CeNi9Si2 (space group I41/amd), Co substituting for Ni (12-fold site), 1 in 18
functional: PBEsol
substitution energy E_sub: 0.25 eV

Mo2V2S3Se5 (space group P3m1)
functional: N12
N(E) within ~0.4 eV of EF: 0.418 states/eV per atom
spin polarization around the Fermi energy: -8.55 %
maximum local spin moment: 0.572 Bohr magnetons